DFT results

(10-13)-oriented hexagonal V5Ru3B12 surface (space group P-6m2, no. 187) by DFT-r2SCAN -> surface energy σ 2.8 J/m²
BaY2SnSe6 (space group P-62m) by DFT-r2SCAN -> calculated energy band gap 0.6 eV